DFT results

silanol-terminated SiO2(101) in the α-cristobalite structure, αOH = 4.9 OH/nm² (single silanols only), reaction O-Hf(C5H5)(NMe2)2* + H2S → O-Hf(C5H5)(NMe2)(SH)* + HNMe2 (co-reactant's ligand exchange; following O-H* + HfCp(NMe2)3 → O-Hf(C5H5)(NMe2)2* + HNMe2; the grafted Hf is bonded to one O of the surface), 1.63 nm² cell
functional: r²SCAN+rVV10
zero-point energy correction to the activation energy from the adsorbed state: -0.07 eV
ZPE contribution to the saddle-point energy relative to the separated reactants: 0.00 eV
ZPE shift of the initial-state adsorption energy (before reaction): 0.07 eV
ΔE_ZPE of the overall reaction, from separated reactants to separated products: 0.11 eV

bare silicon (001) wafer surface, 2×1 reconstructed, reaction SiH4(g) → SiH3* + H* (dissociative adsorption) at the two atoms of one dimer (bare Si and bare Si), 2.36 nm² cell
functional: r²SCAN+rVV10
zero-point energy correction to the activation energy from the adsorbed state: -0.02 eV
ZPE contribution to the saddle-point energy relative to the separated reactants: 0.02 eV
ZPE shift of the initial-state adsorption energy (before reaction): 0.04 eV
ΔE_ZPE of the product state, referenced to the separated reactants: 0.06 eV

otherwise H-covered Si(001)-2×1, reaction Ge2H6(g) → GeH3* + GeH3* (dissociative adsorption; GeH3 goes to the Si atom and GeH3 to the Ge atom) at the two atoms of one dimer (bare Si and bare Ge), 2.36 nm² cell
functional: r²SCAN+rVV10
zero-point energy correction to the activation energy from the adsorbed state: -0.06 eV
ZPE contribution to the saddle-point energy relative to the separated reactants: -0.04 eV
ZPE shift of the initial-state adsorption energy (before reaction): 0.02 eV